compound & symmetry & theory & remark & result \\
\hline
MgPtPdGa & Pmmm & PBEsol & - & DOS within ~0.2 eV of E$_F$ 0.345 states/eV per atom; avg. Fermi velocity v$_F$ 7.434 10⁵ m/s; Hill-averaged shear modulus G$_H$ 55.89 GPa; isotropic Young's modulus in the Voigt–Reuss–Hill (VRH) scheme 149.5 GPa; polarization-averaged intraband plasma energy 7.109 eV; ρ$_{0λ}$ averaged over transport directions 10.14 10⁻¹⁶ Ω m² \\
SiGe$_5$ & P-4m2 & PBEsol & without LO-TO splitting & top zone-centre optical mode 393 cm^-1 \\